Computed values

Q: What does PBEsol give for a Bi atom occupying a Ti lattice site in MgLu$_2$TiO$_6$ (P2$_1$/c, #14) (1 of 4 replaced)?
A: The energy of substitution is 8.29 eV.

Task: estimate the PBEsol result for a Se atom occupying an O lattice site in CuRh$_2$O$_4$ (I4$_1$/amd, #141) (1 of 16 replaced) (remark: doubtful).
Answer: energy of substitution 1.78 eV